First-principles data

compound, system, method, F–Si bond length to the surface before the recoil [Å], net atomic charge from Bader analysis of the F atom about to be kicked [e]
"(2×1)-reconstructed Si(100) surface with one Cl per dimer atom, of which 6.8 per nm² are then replaced with F", "recoil ejection of F from the surface, F knocked outward at 0° to the surface normal, no atom higher, 1 F-Si bond to the substrate, 1.18 nm² supercell at 0 K", r2SCAN meta-GGA, 1.61, -0.85